First-principles data

TiTaO$_{4}$ in I4$_{1}$md; r2SCAN+U; electron effective mass: 1.40 mₑ